compound  case  method  remark  intrinsic coercive field from the path's steepest slope (forward) [MV/cm]  intrinsic coercive field from the path's steepest slope (backward) [MV/cm]
polar orthorhombic (Pca21) HfO2 with Si on 6.25% of the cation sites  (111) film at -2% biaxial strain, one quasi-random Hf30Si2O64 cell, uniform polarization reversal with the polar and spacer layers swapping roles  r2SCAN+rVV10  this method missed its lab check; another path to the same state is lower; real films switch at far lower fields  6.6  6.6
polar orthorhombic (Pca21) HfO₂ with Pb on 9.38% of the cation sites and compensating vacancies on 4.69% of the O sites  0 GPa, one Hf₂₉Pb₃O₆₁ quasirandom supercell, spatially uniform +P to −P switching, cross-plane oxygen motion through Pbcm  DFT (r2SCAN)  the same calculation in r2SCAN+rVV10 missed its lab check; real films switch at far lower fields  17.1  18.3
wurtzite GaN with Ca on 25% of the cation sites and Ta on 12.5% of the cation sites  stress-free, one quasi-random Ga30Ca12Ta6N48 cell, uniform polarization reversal through the layered hexagonal structure  DFT-PBEsol  the same calculation in r2SCAN+rVV10 missed its lab check; real films switch at far lower fields  19.6  19.8
polar orthorhombic Hf₀.₅Zr₀.₅O₂ (space group 29) with a cation-site Ce fraction of 6.25%  (111) film, +2% biaxial strain, Hf₁₅Zr₁₅Ce₂O₆₄ SQS cell, homogeneous polarization switching via the tetragonal phase  r2SCAN+rVV10  this method missed its lab check; the tetragonal structure is distorted; real films switch at far lower fields  9.8  9.2
polar orthorhombic (Pca21) HfO₂ with Al on 6.25% of the cation sites and compensating vacancies on 1.56% of the O sites  σ = 0, Hf₃₀Al₂O₆₃ SQS (one configuration), homogeneous P reversal through P4_2/nmc  r2SCAN+rVV10  this method missed its lab check; the tetragonal structure is distorted; real films switch at far lower fields  12.6  8.9
wurtzite AlN with Sc on 16.7% of the cation sites  stress-free, one quasi-random Al40Sc8N48 cell, uniform polarization reversal through the layered hexagonal structure  r2SCAN+rVV10  this method missed its lab check; real films switch at far lower fields  21.2  21.3
polar orthorhombic (Pca21) HfO₂ with Sr on 3.12% of the cation sites and compensating vacancies on 1.56% of the O sites  (001) layer under equibiaxial strain of -3%, one Hf₃₁SrO₆₃ special quasi-random cell, domain-wall-free switching through Pbcm with oxygen displaced across the cation layers  DFT (LDA)  the same calculation in r2SCAN+rVV10 missed its lab check; real films switch at far lower fields  23.9  20.5
polar o-phase of Hf₀.₅Zr₀.₅O₂ (space group Pca2_1) doped with W at 6.25% of cation sites and charge-balanced by vacancies on 3.12% of cation sites  no applied stress, Zr₁₅Hf₁₄W₂O₆₄ quasirandom supercell (one configuration), homogeneous reversal via polar-spacer layer interchange  DFT (r2SCAN)  the same calculation in r2SCAN+rVV10 missed its lab check; another path to the same state is lower; real films switch at far lower fields  12.5  9.4
polar Pca2₁ orthorhombic HfO₂  (101) orientation, +2% biaxial strain, uniform P reversal, SA pathway (O across the cation planes) via Pbcm  DFT-PBEsol  the same calculation in r2SCAN+rVV10 missed its lab check; real films switch at far lower fields  19.5  19.5
Pca21-phase HfO₂ with aluminum on 6.25% of its cation sites, 1.56% of its O sites vacant to compensate and a further 1.56% vacant without compensation  σ = 0, Hf₃₀Al₂O₆₂ SQS (one configuration), homogeneous P reversal through P4_2/nmc  DFT (r2SCAN)  the same calculation in r2SCAN+rVV10 missed its lab check; the tetragonal structure is distorted; real films switch at far lower fields  16.1  5.8
polar orthorhombic (Pca21) HfO₂ with Al on 12.5% of the cation sites and Nb on 12.5% of the cation sites  0 GPa, one Hf₂₄Al₄Nb₄O₆₄ quasirandom supercell, spatially uniform +P to −P switching, cross-plane oxygen motion through Pbcm  r2SCAN+rVV10  this method missed its lab check; real films switch at far lower fields  15.9  18.6
polar orthorhombic (space group No. 29) Hf₀.₅Zr₀.₅O₂ with Sn on 6.25% of cation sites and uncompensated V_O on 3.12% of the O sublattice  σ = 0, Hf₁₅Zr₁₅Sn₂O₆₂ SQS (one configuration), homogeneous P reversal through P4_2/nmc  r2SCAN+rVV10  this method missed its lab check; the tetragonal structure is distorted; real films switch at far lower fields  11.1  4.7